Within SevenNet-l3i5 (machine-learned potential), K3TeO3F3 [R3, No. 146] is found to have an elastic constant C44 of 18.01 GPa, a ν_VRH of 0.288, a longitudinal wave speed cL in a polycrystal of 3.962 km/s, a speed of sound (shear waves, polycrystal) of 2.161 km/s and a Debye temperature derived from elastic moduli of 273.3 K. Cu2ZnGeTe4 [I-42m] was studied in HSE, where its theoretical VBM–CBM gap equals 0.39 eV. Within r²SCAN, Ca4PBiS [I4mm, No. 107] (at 1 GPa) is found to have a volume per atom of 29.0 Å^3/atom. Within DD-RSH-CAM, Cu2CdHfSe4 [I-42m, No. 121] (+1% axial strain in the [001] direction) is found to have a theoretical Eg (direct) of 2.460 eV. Within MS-B86bl, Ti3MoAl2 [P-3m1, No. 164] (+0.75% axial strain in the [0001] direction) is found to have an E(ε) − E(0) of 0.457 meV per atom and a longitudinal stress in uniaxial tension (+) or compression (−) of 1.493 GPa. Within r²SCAN-L, ZrCu4Cd [F-43m, No. 216] is found to have an enthalpy of formation of -0.15 eV atom⁻¹. Within GGA-PBEsol, K2CdTiO4 [I-4, No. 82] is found to have an elastic constant C33 of 38.21 GPa, an elastic constant C44 of 23.41 GPa, a ν_VRH of 0.370, a longitudinal wave speed cL in a polycrystal of 4.089 km/s, a speed of sound (shear waves, polycrystal) of 1.859 km/s and a Debye temperature derived from elastic moduli of 241.1 K. Within GGA-PBEsol, PdNiGe2 [P21/m] (at 6 GPa) is found to have a volume per atom of 14.0 Å^3/atom. Na6CrS4 [P63mc, No. 186] (spin-paired calculation) was studied in HSE, where its theoretical VBM–CBM gap equals 1.46 eV. Pb2RuTaO6 [P4/mmm, No. 123] (at 5 GPa) was studied in HSE, where its net magnetic moment μ equals 0.10 μB per atom. C2F4 [P21/c] (at 2 GPa) was studied in HSE06+D3, where its theoretical Eg (direct) equals 6.729 eV. C22Cl14 [C2/m, No. 12] was studied in r²SCAN+rVV10, where its me* equals 1.23 m_e.